Computed values

Task: estimate the PET-OMat-S (machine-learned potential) result for Ga2Al2AsSb3 [Fmm2].
Answer: ΔEf -0.20 eV/atom